DFT results

## low-density a-InGaZnO4 (ρ = 5.24 g/cm³), Ga atom (bonded to 4 O; 2.84 Å from the defect) at an O vacancy (charge +2; the missing O was bonded to 1 In, 1 Ga and 1 Zn; nearest metals In at 2.5 Å, Zn at 2.7 Å, Ga at 2.8 Å, Zn at 3.0 Å and In at 3.1 Å)
r2SCAN results
remark: not checked against measurements; a learned potential made the glass; without the cell's charged background, about 0.2 eV higher per unit of positive charge; with the core hole its sign may differ
ΔEB(Ga 1s, initial state) with respect to the pristine-film Ga average: 0.36 eV
initial-state Ga 1s core-level binding energy shift relative to the same atom in the defect-free structure: 0.14 eV